Computed values

| Compound | Space group | Case | Theory | Remark | Magnesium-25 hyperfine interaction along the principal axis of weakest coupling [MHz] | ²⁵Mg HFC principal component Aii (middle in magnitude) [MHz] | Largest-magnitude principal value of the ²⁵Mg hyperfine tensor [MHz] |
|---|---|---|---|---|---|---|---|
| MgO | Fm-3m | N_O–B_Mg complex, charge +1, spin 1/2, about Cs symmetry, nucleus: Mg with 5 O at 2.04 to 2.13 Å and 1 N at 2.25 Å, 2.25 Å from the atom with the most spin, mean of 2 alike | hybrid DFT (HSE06) | this charge is never the stable one; the isotropic part lacks core polarization | 0.40 | 2.37 | 2.40 |
| alpha-quartz SiO2 | P3221 | Ge on Si's site next to Mg on Si's site, charge -1, spin 1/2, about C1 symmetry, nucleus: Mg with 4 O at 1.83 to 1.97 Å, part of the defect, 1.97 Å from the atom with the most spin | hybrid DFT (HSE06) | HSE06, which gave the structure, may spread the hole too far; the isotropic part lacks core polarization | 3.51 | 3.67 | 3.99 |
| o-HfO2 | Pca21 | Si_Hf–Mg_Hf complex, charge -1, spin 1/2, about C1 symmetry, nucleus: Mg with 6 O at 2.03 to 2.40 Å, part of the defect, 2.84 Å from the atom with the most spin | hybrid DFT (HSE06) | this charge is never the stable one; the electron may be partly the host's own; the isotropic part lacks core polarization | 0.22 | 0.69 | 0.71 |